Simulation summary

Q: What does r²SCAN+D3(BJ) give for ZrHfS2Se2 in P1?
A: The calculated band gap is 0.94 eV.

Task: estimate the DFT (PBEsol) result for Ru2MoNb3 in Cmmm.
Answer: density of states within about 0.2 eV of the Fermi level 0.754 states/eV per atom, shear modulus (Hill average) 91.55 GPa, Young's modulus (Hill average) 244.8 GPa, Drude plasma energy (mean over directions) 4.562 eV, resistivity times mean free path, ρλ (mean over directions) 11.39 10⁻¹⁶ Ω m² and Poisson's ratio (Hill average) 0.337

Q: What does HSE06+D3(BJ) give for RuSe2 in C2/m (shear strain of +1.2% between the [001] and [010] directions) (remark: doubtful: the gap is so narrow that the bands may be crossed or inverted)?
A: The calculated smallest direct gap is 0.432 eV.

Q: What does hybrid DFT (HSE06) give for BaCN2 in R-3m?
A: The calculated band gap is 4.04 eV.

Q: What does TM give for Cu7Si in Fm-3m?
A: The volume is 11.4 Å³/atom.

Q: What does RS-DDH give for Al2ScYN4 in C2/m (+3% equibiaxial strain in (001))?
A: The calculated band gap is 1.68 eV.

Q: What does hybrid DFT (HSE06) give for GaLaSe2 in R-3m?
A: The calculated band gap is 1.61 eV.

Q: What does DFT (r2SCAN) give for TaAgO3 in C2/m (+1.6% equibiaxial strain in (010)) (remark: without LO-TO splitting)?
A: The highest zone-center phonon is 915 cm-1.